Computed values

[r²SCAN+rVV10] hydroxylated monoclinic ZrO2(-111) with 2.3 terminal OH, 2.3 bridging OH and 2.3 H2O per nm², etch step *Zr + *OH + HF(g) + H2O(g) → *Zr-F + H2O(g) + H2O(g) (HF turning OH into H2O, with H2O as the proton's relay), 1.33 nm² surface cell (remark: not checked against measurements; a better way to the gas may need less): product desorption energy (total for both gas molecules) = 1.91 eV
[rev-vdW-DF2//r²SCAN+rVV10] GaN(0001), with NH2 on three in four of the top Ga atoms and NH3 on the rest, etch step *Ga + *NH2 + HF(g) + NH3(g) → *Ga-F + NH3(g) + NH3(g) (HF turning NH2 into NH3, with NH3 as the proton's relay), 1.05 nm² cell (remark: not checked against measurements; includes a rearrangement after desorption; the polar slab has an unscreened field): ΔE_des for both gaseous products = -0.97 eV
[rev-vdW-DF2//r²SCAN+rVV10] (10-10)-oriented AlN with one Al–NH2 bond per surface Al and one N–H bond per surface N, etch step *Al + *NH2 + HF(g) + NH3(g) → *Al-F + NH3(g) + NH3(g) (HF turning NH2 into NH3, with NH3 as the proton's relay), 0.93 nm² surface cell (remark: not checked against measurements; includes a rearrangement after desorption): product desorption energy (total for both gas molecules) = -0.04 eV
[RPBE//r²SCAN+rVV10] a-Ta2O5 surface with OH coverage of 4.7 nm⁻², etch step *Ta + *OH + HF(g) + NH3(g) → *Ta-F + H2O(g) + NH3(g) (HF turning OH into H2O, with NH3 as the proton's relay), at a site with one Ta that starts bonded to O at 1.88, O at 1.89, O at 1.90, O at 1.91 and O at 2.05 Å, 1.27 nm² cell (remark: not checked against measurements; a better way to the gas may need less; one patch of a glass that a learned potential made; the surface is metastable, as it has a lower form): product desorption energy (total for both gas molecules) = 0.71 eV